Compound; Symmetry; Functional; Enthalpy of formation [eV/atom]
PbAgBa; P6̄m2; r2SCAN; -0.51
CeEuAl2O6; Fm-3m; PBE; -3.10
AgCs₃Se; Pnma; r2SCAN; -0.65
CrRbCl₃; Cc; r2SCAN+U; -1.74
CuPbO₂Br; Cmcm; r2SCANh; -0.91
CoRb₂Cl₂F₄; I4/mmm; r2SCAN+U; -2.10
Co₃Li₂SbO₈; R3̄m; r2SCAN+U; -1.62
Fe₁₃Zr₆Sb; I4/mcm; r2SCAN; -0.11